Calculated properties

Q: What does PBEsol on HSE06 geometries give for an N vacancy (charge -1; 5.3 Å into the amorphous Si3N4 from the interface at the N face (000-1) of Al0.25Ga0.75N; nearest its centre are Si at 1.3 Å, Si at 1.8 Å and Si at 1.9 Å) in a stack of Si$_{3}$N$_{4}$/Al$_{0.25}$Ga$_{0.75}$N structure with polar interfaces (remark: atoms' shifts narrowly missed their lab check; one small model of the interface)?
A: The initial-state N 1s BE shift due to the defect for the atom with the lower of 2 distinct values 3.0 Å from its center is -0.69 eV, the defect-induced initial-state N 1s binding-energy shift for one atom 3.0 Å from the defect center (higher-valued of 2 site types at that distance) is -0.57 eV, the initial-state Si 2p binding energy shift due to the defect, for a single atom 3.2 Å from the defect centre is -0.25 eV, the initial-state Si 2p BE shift due to the defect for the atom with the lower of 2 distinct values 3.4 Å from its center is -0.56 eV and the defect-induced initial-state Si 2p binding-energy shift for one atom 3.4 Å from the defect center (higher-valued of 2 site types at that distance) is -0.34 eV.